DFT results

[r²SCAN] Ti6MoCu (space group I4/mmm): density of states within about 0.4 eV of the Fermi energy = 1.194 states/eV per atom
[HSE12s] Fe3CoPtNi7 (space group Pmmm), under biaxial strain of +1% in the (001) plane: density of states within about 0.4 eV of the Fermi energy = 0.232 states/eV per atom, spin polarization near the Fermi level = -24.32 %, maximum spin magnetic moment on a single atom = 3.536 μB
[r2SCAN+SOC] HfRhP (space group Pnma): density of states within about 0.4 eV of the Fermi energy = 0.191 states/eV per atom
[GGA-PBEsol] RbV2S2O (space group P4/mmm), on the lattice of CsV2S2O: density of states within about 0.4 eV of the Fermi energy = 0.344 states/eV per atom, Voigt–Reuss–Hill shear modulus = 34.76 GPa, VRH-averaged elastic modulus E = 85.77 GPa, maximum spin magnetic moment on a single atom = 1.341 μB, Poisson's ratio from the Hill-averaged bulk and shear moduli = 0.234, speed of sound (longitudinal, polycrystalline) = 5.020 km/s
[r²SCAN] La6Sb3PSe2 (space group C2/m): density of states within about 0.4 eV of the Fermi energy = 0.354 states/eV per atom, Voigt–Reuss–Hill shear modulus = 36.29 GPa, VRH-averaged elastic modulus E = 91.37 GPa, Poisson's ratio from the Hill-averaged bulk and shear moduli = 0.259, speed of sound (longitudinal, polycrystalline) = 4.292 km/s, speed of sound (shear waves, polycrystal) = 2.447 km/s
[HSE] USbBi (space group P4/nmm), under biaxial strain of +3.6% in the (001) plane: density of states within about 0.4 eV of the Fermi energy = 0.400 states/eV per atom, maximum spin magnetic moment on a single atom = 2.123 μB
[rev-vdW-DF2] MnO4 (space group P2/m), spins alternating (010) planes: density of states within about 0.4 eV of the Fermi energy = 0.633 states/eV per atom, maximum spin magnetic moment on a single atom = 1.304 μB, total energy relative to the ferromagnetically initialized calculation = 3.58 meV per Mn atom
[r²SCAN] Fe3PtPdNi7 (space group Pmmm), shear strain of +3.6% between the [010] and [001] directions: density of states within about 0.4 eV of the Fermi energy = 0.687 states/eV per atom, spin polarization near the Fermi level = -55.56 %, maximum spin magnetic moment on a single atom = 3.288 μB, energy relative to the unstrained structure = 6.469 meV per atom, shear stress σs = 4.854 GPa
[LDA] ZrAuSb (space group Pnma): density of states within about 0.4 eV of the Fermi energy = 0.443 states/eV per atom
[r²SCAN] CoNiSi4 (space group Pmmn), under biaxial strain of -3% in the (100) plane: density of states within about 0.4 eV of the Fermi energy = 0.176 states/eV per atom, energy relative to the unstrained structure = 27.57 meV per atom, mean biaxial stress (tension positive) = -12.53 GPa
[r2SCAN+SOC] Au2InPd7Sn2 (space group Cm), at 20 GPa: density of states within about 0.4 eV of the Fermi energy = 0.355 states/eV per atom
[GGA-PBEsol] Cr2NbVO8 (space group Pmmm): density of states within about 0.4 eV of the Fermi energy = 0.359 states/eV per atom, spin polarization near the Fermi level = 89.83 %, maximum spin magnetic moment on a single atom = 2.348 μB
[TM] TaNb3Pt8 (space group Immm): density of states within about 0.4 eV of the Fermi energy = 0.458 states/eV per atom
[rev-vdW-DF2] Nb3VSe10 (space group Pm), under biaxial strain of +1% in the (001) plane: density of states within about 0.4 eV of the Fermi energy = 0.285 states/eV per atom, energy relative to the unstrained structure = 1.420 meV per atom, mean biaxial stress (tension positive) = 0.877 GPa
[TASK] Sc6CuAuAl4 (space group I4/mmm): density of states within about 0.4 eV of the Fermi energy = 0.519 states/eV per atom
[rev-vdW-DF2] ScICl (space group P1), under biaxial strain of -1.5% in the (001) plane (remark: doubtful: the average over energy may be far from the value at the Fermi level itself, and can even change the other way): density of states within about 0.4 eV of the Fermi energy = 0.675 states/eV per atom
[GAM] Mo4CrSi3 (space group I4/mcm), under biaxial strain of +0.5% in the (100) plane: density of states within about 0.4 eV of the Fermi energy = 0.739 states/eV per atom
[rev-vdW-DF2] TaW3Se8 (space group Pmm2), under biaxial strain of +1.6% in the (010) plane: density of states within about 0.4 eV of the Fermi energy = 0.309 states/eV per atom, energy relative to the unstrained structure = 6.850 meV per atom, mean biaxial stress (tension positive) = 3.269 GPa
[GGA-PBEsol] La2Cu2O5 (space group Pbam), under biaxial strain of -1.6% in the (100) plane: density of states within about 0.4 eV of the Fermi energy = 0.251 states/eV per atom, energy relative to the unstrained structure = 3.896 meV per atom, mean biaxial stress (tension positive) = -3.081 GPa
[r²SCAN] WCo6Al5 (space group Cmmm), spin-restricted: density of states within about 0.4 eV of the Fermi energy = 0.779 states/eV per atom
[WC] Pt10SnPb (space group Pmmm): density of states within about 0.4 eV of the Fermi energy = 0.848 states/eV per atom
[GGA-PBEsol] ordered Hf0.75Ti0.25Se2 (space group R-3m): density of states within about 0.4 eV of the Fermi energy = 0.196 states/eV per atom
[GGA-PBEsol] VNi2Si3 (space group I-42d): density of states within about 0.4 eV of the Fermi energy = 0.622 states/eV per atom, spin polarization near the Fermi level = 28.68 %, maximum spin magnetic moment on a single atom = 0.547 μB, energy relative to the P-4m2 ordering = 1.340 meV per atom
[SG4] Ti2Ta2S5Se3 (space group P3m1), at 3 GPa: density of states within about 0.4 eV of the Fermi energy = 0.392 states/eV per atom